First-principles data

AlMn3 (space group P6_3/mmc), (10-11) surface plane; r2SCAN meta-GGA; surface energy 1.9 J/m²
ordered Mg0.125Hg0.875Te (space group P-4m2), (001) surface plane; r²SCAN+rVV10; surface energy 0.2 J/m²
Mn3Zr2Ge (space group P6_3/mmc), (11-22) surface plane; r2SCAN meta-GGA; surface energy 1.8 J/m²
AlH6P3O12 (space group R3c), (11-20) surface plane; r²SCAN+rVV10; surface energy 0.3 J/m²
Th5FePd14 (space group C2/m), (100) surface; r2SCAN meta-GGA; surface energy 1.4 J/m²
PaMnCoSi2 (space group P4/nmm), (102) surface; r2SCAN meta-GGA; surface energy 1.9 J/m²
MgK4P2 (space group R-3m), (10-14) surface plane; r2SCAN meta-GGA; surface energy 0.3 J/m²
MnBaO2 (space group I-42d), (101) surface plane; r2SCAN meta-GGA (remark: perhaps lowered by a distortion); surface energy 0.7 J/m²
In2GeS (space group I-42d), (102) surface; r²SCAN+rVV10; surface energy 0.7 J/m²
Y6Fe3Ni (space group Amm2), (001) surface; r2SCAN meta-GGA; surface energy 1.2 J/m²
C18H16N4S2 (space group P2_1/c), (201) surface plane; r²SCAN+rVV10; surface energy 0.1 J/m²
BaNi9 (space group P-3), (0001) surface; r2SCAN meta-GGA; surface energy 0.3 J/m²
Sn5OsRu8ReTa3Lu2 (space group P1), (3-10) surface plane; r2SCAN meta-GGA; surface energy 2.1 J/m²
Rb3AsTeSeS2 (space group P21/c), (10-1) surface; r2SCAN meta-GGA; surface energy 0.2 J/m²
Ir4Ge3 (space group I-43d), (110) surface plane; r2SCAN meta-GGA (remark: perhaps lowered by a distortion); surface energy 0.3 J/m²
Nb3C2 (space group Fddd), (103) surface plane; r2SCAN meta-GGA; surface energy 2.2 J/m²